Calculated properties

Task: estimate the r2SCAN-D4//ωB97X-D3(BJ) result for the gas-phase dissociation Ti(MeCp)H3 → TiH3 + MeCp (remark: not checked against measurements).
Answer: bond strength (BDE, 0 K) 3.95 eV

Task: estimate the CCSD(T)//ωB97X-D3(BJ) result for Rh–C3H5 bond dissociation in gas-phase Rh(C3H5)(CO)2, giving Rh(CO)2 + C3H5 (remark: not checked against measurements).
Answer: bond strength (BDE, 0 K) 3.49 eV

Q: What does r2SCAN-D4//ωB97X-D3(BJ) give for the gas-phase dissociation CoCp(NCMe) → CoCp + MeCN (NCMe: acetonitrile) (remark: not checked against measurements; a ground state's spin is unsure)?
A: The bond strength (BDE, 0 K) is 1.98 eV.

Task: estimate the CCSD(T)//ωB97X-D3(BJ) result for the gas-phase dissociation SiF3(OSiMe3) → SiF2(OSiMe3) + F (remark: not checked against measurements).
Answer: bond strength (BDE, 0 K) 7.13 eV